DFT results

- reaction Al(CH3CH(CH2)CH3)3Cl* + ZrCl3* → Al(CH3CH(CH2)CH3)2Cl* + Zr(CH3CH(CH2)CH3)Cl3* on Al-terminated D023-ZrAl3(110): rev-vdW-DF2 (remark: this method missed its lab check) ΔE‡ from the separately adsorbed reactants 0.63 eV
- a regular O atom near the interface of amorphous SiO2 on rutile SnO2(101), 3.7 Å into the amorphous SiO2 from interface 1, total charge +1, reaction: O-H → H on another O, sought towards the channel's middle: HISS (remark: one path at one site in one model; a higher saddle may be missing; not checked against measurements) reverse barrier 1.20 eV